{"compound": "a-GaZnO (Ga:Zn = 1:1)", "system": "Ga atom (neighbours O at 1.84, 1.85, 1.86 and 1.95 Å; nearest metal Zn at 2.76 Å; 4.65 Å from the defect) at an O vacancy (charge +1; the missing O was bonded to 1 Ga and 2 Zn; nearest metals Zn at 1.6 Å, Zn at 2.0 Å, Ga at 2.8 Å, Ga at 3.2 Å and Ga at 3.4 Å)", "method": "LAK on r2SCAN geometries", "remark": "a learned potential made the glass; this form is never the stable one in HSE06", "net s spin on the atom (in its PAW sphere) [electrons]": 0.002, "net p spin on the atom (in its PAW sphere) [electrons]": 0.001, "net d spin on the atom (in its PAW sphere) [electrons]": 0.000}
{"compound": "Mo(110) with one threefold-site O atom per two top-layer Mo atoms (2×1 periodicity)", "system": "surface Mo atom (bonded to H, O and 10 Mo; 1.2 Å below the adsorbate-free surface's top heavy atom; one of 2 alike) beside reacted SiHMe3 (split into C3H9Si (on O) and H (on Mo)), θ = 0.89 nm⁻²", "method": "PBEsol ΔSCF on r2SCAN+rVV10 geometries", "remark": "its lab check passed, but had no case like this; other products may be lower", "core-level Mo 3d5/2 binding energy (from the Fermi level, calibrated to one measured line) [eV]": 227.82, "core-level Mo 3d5/2 binding-energy shift (relative to the substrate's own line) [eV]": -0.08}
{"compound": "polar orthorhombic HfO2", "space_group": "Pca2_1, no. 29", "system": "substitutional Br impurity at the O site (Br_O), lattice site of multiplicity 4 and Wyckoff letter a, bonded to 3 Hf and 1 O, bond lengths averaging 2.21 Å", "method": "HSE06 hybrid DFT", "remark": "this charge state isn't settled", "distance from the Br atom to its nearest neighbour, Hf (charge -3) [Å]": 2.48, "displacement of the Br atom from the lattice site (charge -3) [Å]": 0.32, "distance from the Br atom to its nearest neighbour, Hf (charge -4) [Å]": 2.49, "displacement of the Br atom from the lattice site (charge -4) [Å]": 0.30, "distance from the Br atom to its nearest neighbour, Hf (charge -5) [Å]": 2.47, "displacement of the Br atom from the lattice site (charge -5) [Å]": 0.24}
{"compound": "the aqueous cleavage of the Si-N bond of Si(CH2SiH3)(OH)2-NHSiH3 (a cluster model of SiCN) by H3PO4", "system": "3 further explicit waters, etchant at 1 mol/L, associative path", "method": "PBE0-D3(BJ)/SMD//B3LYP-D4", "remark": "this method missed its lab check; ωB97M-V's Si-N barriers are far below those from measured etch rates", "Gibbs energy barrier at 25 °C (largest rise from the reactants or any minimum reached first) [kJ/mol]": 37.0, "log10 of the Eyring rate per bond in s⁻¹ (25 °C, 1 mol/L of etchant)": 6.3}
{"compound": "Si dangling bond (backed by three O) with added S near the interface of SiO2 on Si(001)", "system": "depth in a-SiO2 = 3.1 Å, relative to interface 1", "method": "HISS", "remark": "one site in one model; the site was built around H, so may be tight; a lower structure may be missing; not checked against measurements", "passivation reaction energy (negative if exothermic) exchanging atoms with orthorhombic S8 (Fermi level at mid-gap of Si) [eV]": -1.53, "passivation reaction energy (negative if exothermic) from H2S, releasing H2 (Fermi level at mid-gap of Si) [eV]": -1.03}
{"compound": "wurtzite-structure AlN with 37.5% of its cation sites occupied by Sc", "system": "unstressed, one Al30Sc18N48 SQS, +P to −P along the lowest unconstrained path located, 48 f.u. switched", "method": "HSE06 on r2SCAN+rVV10 geometries", "remark": "not checked against measurements; its saddle is one of uniform reversal", "switching barrier [meV per formula unit]": 56.0}
{"compound": "diamond cubic Si", "space_group": "Fd-3m", "system": "As on Si's site next to interstitial N, charge +1, spin 1/2, about C1 symmetry, nucleus: Si with 4 Si at 2.36 to 2.45 Å, 5.67 Å from the atom with the most spin", "method": "DD-PBE0 on HSE06 geometries", "remark": "this charge is never the stable one", "net spin on the atom (in its Voronoi cell) [electrons]": 0.061}
{"compound": "Pt(MeCp)Me3 adsorbed on amorphous InGaZnO4 with 6.9 OH per nm²", "system": "0.86 intact molecules per nm²", "method": "RPBE-D3//r2SCAN+rVV10", "remark": "not checked against measurements; one small patch, and a learned potential made the glass; the surface is metastable, as it has a lower form", "adsorption energy (negative if bound) [eV]": -0.95}